DFT results

Calculations on monoclinic (P21/c) ZrO2 with Ag on 6.25% of the cation sites and compensating vacancies on 4.69% of the O sites (stress-free, one quasi-random Zr30Ag2O61 cell) with LDA yield a mean static permittivity (at fixed strain) of 18.8, a lowest principal static permittivity (at fixed strain) of 16.0, a middle principal static permittivity (at fixed strain) of 19.6 and a highest principal static permittivity (at fixed strain) of 20.7. With LDA, we obtain for perovskite CaTiO3 with 5 Ti replaced by Sn in a supercell of 8 formula units (one quasi-random cell, stress-free, space group P1, pseudocubic axes a ≤ b ≤ c, single domain at 0 K and fixed strain) (remark: the same calculation in r2SCAN+rVV10 missed its lab check; the cell is polar, so this may be a frozen ferroelectric's response; r2SCAN+rVV10 overestimates undoped CaTiO3's permittivity) a mean static permittivity of 31.7, a static permittivity along a of 44.4, a static permittivity along b of 21.9 and a static permittivity along c of 28.8. With r2SCAN+rVV10 with PBEsol's Born charges and ε∞, we obtain for perovskite CaTiO3 with 1 Ti replaced by Mg and 2 Ca by La in a supercell of 8 formula units (lowest arrangement found, stress-free, space group P1, pseudocubic axes a ≤ b ≤ c, single domain at 0 K and fixed strain) (remark: this method missed its lab check; the perovskite cell's tilts and polarity may come from its cation order; functionals disagree on how polar it is; the cell is polar, so this may be a frozen ferroelectric's response; r2SCAN+rVV10 overestimates undoped CaTiO3's permittivity) a mean static permittivity of 117, a static permittivity along a of 171, a static permittivity along b of 82.8 and a static permittivity along c of 96.7. With r2SCAN, we obtain for gadolinium–silicon co-doped tetragonal HfO2 (P42/nmc), on 12.5% and 6.25% of cation sites respectively, with 3.12% of O sites vacant as compensation (stress-free, one quasi-random Hf26Gd4Si2O62 cell) (remark: the same calculation in r2SCAN+rVV10 missed its lab check; the tetragonal cell is distorted, and is tetragonal only on average) a mean static permittivity (at fixed strain) of 25.5, a lowest principal static permittivity (at fixed strain) of 21.6, a middle principal static permittivity (at fixed strain) of 26.4 and a highest principal static permittivity (at fixed strain) of 28.5. Calculations on tetragonal (P42/nmc) ZrO2 (clamped to the polar phase's (111) plane at +3% biaxial strain, in its own lowest orientation) with r2SCAN+rVV10 (remark: this method missed its lab check; the tetragonal cell is distorted, and is tetragonal only on average; functionals disagree widely; the atoms moved further after the cell was relaxed, which leaves some stress) yield a mean static permittivity (at fixed strain) of 34.4, a static permittivity normal to the film (at fixed strain, with its fourfold axis at about 55° to the film's normal) of 28.9, a lowest principal static permittivity (at fixed strain) of 18.6, a middle principal static permittivity (at fixed strain) of 34.5 and a highest principal static permittivity (at fixed strain) of 50.2. Calculations on perovskite SrTiO3 with 1 Ti replaced by Hf in a supercell of 4 formula units ((110) film clamped to the lattice of SrRuO3, space group P1, pseudocubic axes a ≤ b, single domain at 0 K and fixed strain) with r2SCAN+rVV10 with PBEsol's Born charges and ε∞ (remark: this method missed its lab check; a very soft mode makes the permittivity uncertain normal to the film; for one orientation of the dopants; the cell is polar, so this may be a frozen ferroelectric's response; omits the quantum motion that keeps real SrTiO3 non-polar) yield a mean static permittivity of 117, a static permittivity normal to the film of 166, a static permittivity along a of 121, a static permittivity along b of 143 and a static permittivity along c of 85.7. Calculations on rutile TiO2 with 2 Nd for Ti and 1 O vacancy in 12 formula units (lowest arrangement found, stress-free, space group P1, the ideal rutile cell's axes a ≤ b, single domain at 0 K and fixed strain) with LDA (remark: the same calculation in r2SCAN+rVV10 missed its lab check; the rutile cell is partly reconstructed; the rutile cell can't hold a distortion that may lower it; the cell is polar, so this may be a frozen ferroelectric's response; undoped rutile TiO2 comes out much too soft) yield a mean static permittivity of 45.7, a static permittivity along a of 48.1, a static permittivity along b of 54.6 and a static permittivity along c of 34.4. Calculations on monoclinic P21/c ZrO2 with 6.25% cation-site Cr doping and 1.56% of O sites vacant for charge compensation (stress-free, one quasi-random Zr30Cr2O63 cell) with PBEsol yield a mean static permittivity (at fixed strain) of 20.6, a lowest principal static permittivity (at fixed strain) of 17.2, a middle principal static permittivity (at fixed strain) of 21.0 and a highest principal static permittivity (at fixed strain) of 23.8.